bare TiO$_2$(110) in the rutile structure, ordered monolayer of the thiol C12H10S (R-SH → RS* + H*, R = biphenyl-4-yl, H* on a surface anion), molecular coverage 5.23 nm⁻², 2 per periodic cell by r²SCAN+rVV10 on rev-vdW-DF2 geometries (remark: not checked against measurements; sensitive to the slab's thickness; not every molecule is bonded to the surface; protons moved, so the layer isn't quite the equation's product) => energy change per molecule on reaction of the gas with the uncoated surface (negative if energy is released) -1.16 eV